Calculated properties

With HSE06, we obtain for FeInRh2 in No. 123 (-4.5% [100] uniaxial strain, lateral dimensions fixed) an electronic density of states near the Fermi level (within about 0.2 eV) of 0.226 states/eV per atom, a spin polarisation of the electronic states near the Fermi level of 15.05 %, a largest local magnetic moment (spin contribution) of 3.716 μB, an energy difference ΔE with respect to the unstrained lattice of 31.33 meV atom⁻¹ and a uniaxial stress (tension positive) of -15.38 GPa.